First-principles data

m-hafnium oxide, N–vacancy defect pair (NO–VO), most stable configuration of each charge state
functional: HSE06
remark: not checked against measurements
charge-state transition level (+/0) referenced to the VBM: 4.05 eV
shift per unit pressure of the (+1/0) defect level measured from the valence band edge, ET − EV: -5 meV/GPa
pressure coefficient of EC − ε(+1/0): 5 meV/GPa